Computed values

Task: estimate the r2SCAN+rVV10 shifted to the HSE06 gap result for Ag2Ga2Te3S [C2].
Answer: n(0) 2.91, high-frequency dielectric constant ε_∞ 8.45, refractive index at a wavelength of 589 nm 3.40, long-wavelength birefringence 0.050, optical anisotropy Δn (589 nm) 0.067 and photon energy at which the direct absorption coefficient reaches 1 μm⁻¹ 1.62 eV

Q: What does r2SCAN+rVV10 shifted to the HSE06 gap give for K2MgSn2S6 [C2/m]?
A: The n(0) is 2.25, the high-frequency dielectric constant ε_∞ is 5.05, the refractive index at a wavelength of 589 nm is 2.36, the long-wavelength birefringence is 0.129, the optical anisotropy Δn (589 nm) is 0.170 and the Abbe number V_d is 14.